With r2SCAN on HSE06 geometries, we obtain for Be on Al's site next to C on N's site in wurtzite AlN in P63mc (charge +1, spin 1/2, about Cs symmetry, nucleus: Al with 4 N at 1.88 to 1.90 Å, 4.93 Å from the atom with the most spin, mean of 2 alike) (remark: this charge is never the stable one) a quadrupole coupling eQVzz/h of ²⁷Al of 1.90 MHz and a net spin on the atom (in its Voronoi cell) of 0.005 electrons.

Calculations on C_O–Ca_Al in corundum (alumina) (charge -1, spin 1, about C1 symmetry, nucleus: Al with 5 O at 1.86 to 2.01 Å and 1 C at 1.94 Å, 1.94 Å from the atom with the most spin) with r2SCAN on HSE06 geometries yield a quadrupole coupling eQVzz/h of ²⁷Al of -9.66 MHz and a net spin on the atom (in its Voronoi cell) of 0.047 electrons.